compound  symmetry  theory  electronic density of states at the Fermi level N(E_F) [per eV per atom]
Y3Au4Si4  Immm  r2SCAN meta-GGA  0.19
RhPd3B2  C2/m  r2SCAN meta-GGA  0.28
Sr3Zn4Ge2  C2/m  r2SCAN meta-GGA  0.43
Rb  I4/mmm  r2SCAN meta-GGA  0.84
Cu3S2  P-42_1m  r2SCAN meta-GGA  0.66
Nb5Te8  C2/m  r²SCAN+rVV10  0.34
Ca2RhB  R3m  r²SCAN+rVV10  0.54
WPt5  Cmmm  r2SCAN meta-GGA  0.83
MnFe3B4  Pmm2  r2SCAN meta-GGA  0.42
NiIrGe  Pnma  r2SCAN meta-GGA  0.61
Na3Mn2Cl8  C2/m  r²SCAN+U+rVV10  0.53
L11 PdPt  -  r2SCAN meta-GGA  1.80
BaTiTe3  C222_1  r²SCAN+rVV10  0.16
PdPtTe3  R-3  r²SCAN+rVV10  0.43
TaMn2Pd9  P4/mmm  r2SCAN meta-GGA  0.51
Sc8CuSe3  Pm  r2SCAN meta-GGA  0.79